First-principles data

free-standing (101) slab of polar orthorhombic (Pca21) ZrO2 with 5 cation layers, c as the polar axis, unpassivated, surface polarity assigned as cleaved; r2SCAN+rVV10 (remark: not checked against measurements); E_rel of the parent crystal (reference: bulk monoclinic P21/c) 34.8 meV per cation
a free-standing (111) film of 5 cation layers cut from polar orthorhombic (Pca21) HfO2, polar axis c, 1×2 cell, with 1 × (OH⁻ added on the positive face and H⁺ added on the negative face) per 90 Å² cell; r2SCAN+rVV10 (remark: not checked against measurements); E_rel of the parent crystal (reference: bulk monoclinic P21/c) 44.8 meV per cation
freestanding (110)-oriented tetragonal Hf0.5Zr0.5O2 (P42/nmc) thin film with a thickness of 6 cation layers, Miller indices referred to a 3.6 × 3.6 × 5.2 Å cell, alternating Hf and Zr planes, 1 O each replaced by 2 Cl per surface per 26 Å² cell; r2SCAN+rVV10 (remark: not checked against measurements); E_rel of the parent crystal (reference: bulk monoclinic P21/c) 94.9 meV per cation